Simulation summary

With PBE0-D3(BJ), we obtain for the gas-phase reaction TiCp(OMe)3 → Ti(OMe)3 + Cp a shortest Ti-C distance to the leaving ligand in the reactant of 2.373 Å, a longest Ti-C distance to the leaving ligand in the reactant of 2.395 Å, a total Wiberg-Mayer bond order to the leaving ligand of 1.08, a Bader charge on the leaving ligand in the reactant of -0.45 e and an electronic dissociation energy to unrelaxed fragments of 425 kJ/mol. With PBE0-D3(BJ), we obtain for the gas-phase reaction Ti(OMe)4(C2H4) → Ti(OMe)4 + C2H4 (remark: a ligand is only loosely held) a shortest Ti-C distance to the leaving ligand in the reactant of 3.994 Å, a longest Ti-C distance to the leaving ligand in the reactant of 4.063 Å, a total Wiberg-Mayer bond order to the leaving ligand of 0.00, a Bader charge on the leaving ligand in the reactant of 0.00 e and an electronic dissociation energy to unrelaxed fragments of 17 kJ/mol.